formula	system	method	remark	initial-state O 1s binding-energy shift (relative to its element's mean in the defect-free film) [eV]	initial-state O 1s binding-energy shift (relative to the same atom without the defect) [eV]
amorphous oxide with a metal composition of In:Ga:Zn = 1:3:6	O atom (neighbours Ga at 1.77 Å (which has 4 O), Zn at 1.92 Å (4 O), Zn at 2.11 Å (4 O); 2.22 Å from the defect) at an O vacancy holding one H (charge +1; as H on metal; the missing O was bonded to 2 Ga and 2 Zn; nearest metals Zn at 1.8 Å, Ga at 1.9 Å, Ga at 2.4 Å, Zn at 2.4 Å and Ga at 3.5 Å)	r²SCAN	not checked against measurements; a learned potential made the glass; without the cell's charged background, about 0.2 eV higher per unit of positive charge; with the core hole its sign may differ	0.10	0.50
amorphous gallium zinc oxide with an atomic Ga:Zn ratio of 5:1	O atom (bonded to 3 Ga; 2.87 Å from the defect) at interstitial H (charge -1; as a hydroxyl; nearest metals Ga at 2.4 Å, Ga at 2.5 Å, Ga at 2.8 Å, Ga at 3.0 Å and Ga at 3.2 Å)	r²SCAN	not checked against measurements; a learned potential made the glass; metals trap two of the electrons; includes a lasting rearrangement of the glass; without the cell's charged background, about 0.2 eV higher per unit of positive charge; with the core hole its sign may differ	0.17	-0.10
amorphous oxide with a metal composition of In:Ga:Zn = 4:1:1	O atom (bonded to 3 In; 3.71 Å from the defect) at interstitial H (charge -1; as H on metal; nearest metals Zn at 1.7 Å, In at 1.8 Å, Ga at 2.8 Å, In at 3.3 Å and In at 3.4 Å)	r²SCAN	not checked against measurements; a learned potential made the glass; usually not the lowest form at this charge; without the cell's charged background, about 0.2 eV higher per unit of positive charge; with the core hole its sign may differ	-0.37	-0.09
amorphous oxide with a metal composition of In:Ga:Zn = 3:2:1	O atom (bonded to 3 In and 1 Ga; 3.27 Å from the defect) at an O vacancy holding one H (charge -1; as H on metal; the missing O was bonded to 1 In, 2 Ga and 1 Zn; nearest metals Ga at 1.8 Å, In at 1.9 Å, Ga at 2.3 Å, Zn at 2.3 Å and Ga at 3.5 Å)	r²SCAN	not checked against measurements; a learned potential made the glass; metals trap two of the electrons, and in HSE06 such forms are almost never as stable as charge +1; without the cell's charged background, about 0.2 eV higher per unit of positive charge; with the core hole its sign may differ	-0.01	-0.22
amorphous In-Ga-Zn oxide (In:Ga:Zn = 1:4:1)	O atom (bonded to 1 In and 2 Ga; 3.87 Å from the defect) at an O vacancy (charge 0; the missing O was bonded to 1 In and 2 Ga; nearest metals Ga at 1.8 Å, In at 1.8 Å, Ga at 2.6 Å, Ga at 3.3 Å and Ga at 3.3 Å)	r²SCAN	not checked against measurements; a learned potential made the glass; with the core hole its sign may differ	0.43	-0.10
amorphous In<sub>2</sub>O<sub>3</sub>	O atom (bonded to 4 In; 2.56 Å from the defect) at an O vacancy (charge +2; the missing O was bonded to 3 In; nearest metals In at 2.2 Å, In at 2.4 Å, In at 2.6 Å, In at 3.0 Å and In at 3.4 Å)	r²SCAN	not checked against measurements; a learned potential made the glass; without the cell's charged background, about 0.2 eV higher per unit of positive charge; with the core hole its sign may differ	0.08	0.35
amorphous In-Ga oxide (In:Ga = 3:1)	O atom (of a hydroxyl; neighbours In at 2.18 Å (which has 6 O), In at 2.20 Å (6 O), In at 2.24 Å (6 O); H at 1.022 Å; 1.02 Å from the defect) at interstitial H (charge +1; as a hydroxyl; nearest metals In at 2.4 Å, In at 2.4 Å, In at 2.8 Å, In at 2.9 Å and In at 2.9 Å)	r²SCAN	not checked against measurements; a learned potential made the glass; without the cell's charged background, about 0.2 eV higher per unit of positive charge; with the core hole its sign may differ	0.68	0.79
amorphous In-Ga oxide (In:Ga = 1:5)	O atom (bonded to 1 In and 2 Ga; 3.69 Å from the defect) at an O vacancy (charge +2; the missing O was bonded to 4 Ga; nearest metals Ga at 2.1 Å, Ga at 2.3 Å, Ga at 2.4 Å, Ga at 2.7 Å and Ga at 3.1 Å)	r²SCAN	not checked against measurements; a learned potential made the glass; includes a lasting rearrangement of the glass; without the cell's charged background, about 0.2 eV higher per unit of positive charge; with the core hole its sign may differ	0.63	0.50
amorphous In-Ga-Zn oxide (In:Ga:Zn = 1:1:2)	O atom (bonded to 1 Ga and 2 Zn; 3.42 Å from the defect) at an O vacancy holding one H (charge -1; as H on metal; the missing O was bonded to 1 In, 1 Ga and 2 Zn; nearest metals In at 2.0 Å, Zn at 2.0 Å, Zn at 2.1 Å, Ga at 2.2 Å and Zn at 3.4 Å)	r²SCAN	not checked against measurements; a learned potential made the glass; metals trap two of the electrons, and in HSE06 such forms are almost never as stable as charge +1; without the cell's charged background, about 0.2 eV higher per unit of positive charge; with the core hole its sign may differ	-0.27	-0.03
amorphous oxide with a metal composition of In:Ga:Zn = 2:1:3	O atom (of a hydroxyl; neighbours Ga at 1.88 Å (which has 3 O), Ga at 1.96 Å (5 O); H at 0.987 Å; 0.99 Å from the defect) at interstitial H (charge -1; as a hydroxyl; nearest metals Zn at 2.4 Å, Ga at 2.5 Å, Ga at 2.5 Å, Ga at 2.6 Å and Zn at 3.3 Å)	r²SCAN	not checked against measurements; a learned potential made the glass; metals trap two of the electrons, and in HSE06 such forms are almost never as stable as charge +1; includes a lasting rearrangement of the glass; without the cell's charged background, about 0.2 eV higher per unit of positive charge; with the core hole its sign may differ	-0.05	-0.11
amorphous indium gallium oxide with an atomic In:Ga ratio of 1:2	O atom (bonded to 1 In and 2 Ga; 3.63 Å from the defect) at an O vacancy holding two H (charge +2; as one H on metal and a hydroxyl; the missing O was bonded to 1 In and 2 Ga; nearest metals Ga at 1.9 Å, In at 2.2 Å, Ga at 2.5 Å, Ga at 2.8 Å and Ga at 3.6 Å)	r²SCAN	not checked against measurements; a learned potential made the glass; without the cell's charged background, about 0.2 eV higher per unit of positive charge; with the core hole its sign may differ	0.12	0.22
amorphous gallium zinc oxide with an atomic Ga:Zn ratio of 1:5	O atom (neighbours Zn at 1.87 Å (which has 4 O), Ga at 1.87 Å (3 O), Zn at 1.91 Å (4 O); 2.42 Å from the defect) at an O vacancy (charge 0; the missing O was bonded to 1 Ga and 3 Zn; nearest metals Ga at 1.5 Å, Zn at 1.6 Å, Zn at 2.7 Å, Zn at 2.8 Å and Zn at 3.1 Å)	r²SCAN	not checked against measurements; a learned potential made the glass; with the core hole its sign may differ	-0.28	-0.56
amorphous gallium zinc oxide with an atomic Ga:Zn ratio of 1:1	O atom (bonded to 1 Ga and 2 Zn; 2.69 Å from the defect) at an O vacancy (charge +2; the missing O was bonded to 2 Ga and 1 Zn; nearest metals Ga at 1.6 Å, Ga at 2.0 Å, Zn at 2.0 Å, Zn at 3.0 Å and Zn at 3.4 Å)	r²SCAN	not checked against measurements; a learned potential made the glass; includes a lasting rearrangement of the glass; without the cell's charged background, about 0.2 eV higher per unit of positive charge; with the core hole its sign may differ	-0.23	0.17
amorphous gallium zinc oxide with an atomic Ga:Zn ratio of 1:2	O atom (bonded to 1 Ga and 3 Zn; 3.63 Å from the defect) at an O vacancy (charge +2; the missing O was bonded to 1 Ga and 3 Zn; nearest metals Ga at 2.1 Å, Zn at 2.4 Å, Zn at 2.4 Å, Zn at 2.6 Å and Zn at 3.3 Å)	r²SCAN	not checked against measurements; a learned potential made the glass; includes a lasting rearrangement of the glass; without the cell's charged background, about 0.2 eV higher per unit of positive charge; with the core hole its sign may differ	0.21	0.11
amorphous indium zinc oxide with an atomic In:Zn ratio of 1:3	O atom (bonded to 2 In and 2 Zn; 2.61 Å from the defect) at an O vacancy holding one H (charge -1; as H on metal; the missing O was bonded to 2 In and 1 Zn; nearest metals Zn at 1.9 Å, In at 2.1 Å, In at 2.2 Å, Zn at 2.6 Å and Zn at 2.9 Å)	r²SCAN	not checked against measurements; a learned potential made the glass; it may ionize in a larger cell; metals trap two of the electrons, and in HSE06 such forms are almost never as stable as charge +1; without the cell's charged background, about 0.2 eV higher per unit of positive charge; with the core hole its sign may differ	-0.13	-0.03
amorphous oxide with a metal composition of In:Ga:Zn = 2:1:2	O atom (bonded to 1 In, 1 Ga and 2 Zn; 3.41 Å from the defect) at an O vacancy (charge 0; the missing O was bonded to 2 In and 1 Zn; nearest metals In at 1.9 Å, Zn at 2.3 Å, Zn at 2.6 Å, In at 2.7 Å and Zn at 3.2 Å)	r²SCAN	not checked against measurements; a learned potential made the glass; it may ionize in a larger cell; with the core hole its sign may differ	0.15	-0.26